DFT results

α-NiS (P63/mmc), (11-20) surface, 3.4 Å film
functional: r2SCAN
work function: 5.0 eV

TiNbAl6(010) surface (C2/m, No. 12), 9.6 Å thick film
functional: r2SCAN
work function: 4.4 eV

δ-WN(11-20) surface, 7.2 Å thick film
functional: revPBE
work function: 4.2 eV
measured: WN (phase not stated): work function = 5 eV (capacitor top electrode material)

AuTl2(101) surface (I4/mcm, No. 140), 11.1 Å thick film
functional: PBE
work function: 3.6 eV

PdAuIn4Sb4(010) surface (C222, No. 21), 11.8 Å thick film
functional: LDA
work function: 4.3 eV

Nb2AlC MAX phase (P63/mmc), (10-10) surface, 5.4 Å film
functional: PBEsol
work function: 4.3 eV

ZrNiGe2(100) surface (Pmn2_1, No. 31), 5.9 Å thick film
functional: LDA
work function: 4.4 eV

CuSnO2 (P4mm), sheet, 1 layer
functional: LDA+U
work function: 5.5 eV

IrIn2(010) surface (Fddd, No. 70), 5.0 Å thick film
functional: PBEsol
work function: 4.3 eV

Mn2AuAl(110) surface (Pmmm, No. 47), 4.5 Å thick film
functional: PBE
work function: 4.5 eV

Pd3PtTe4, (10-10)-cut slab, ca. 7 Å thick, outermost tellurium exchanged for selenium
functional: LDA
work function: 5.5 eV

NbMoS4 (Cm, No. 8), 2D form, 1L
functional: r2SCAN
work function: 6.2 eV